Calculated properties

Within HSE06, Hf4Zr4Mo3WIr4 (P-43m) (+3% isotropic strain within the (001) plane) is found to have a density of states within about 0.4 eV of the Fermi level of 0.694 states/eV per atom, an energy relative to the unstrained cell of 39.47 meV/atom and a mean in-plane stress, positive in tension of 11.37 GPa. Within r2SCAN, PtSbS (P2_13) (2 GPa) is found to have a density of states within about 0.4 eV of the Fermi level of 0.401 states/eV per atom.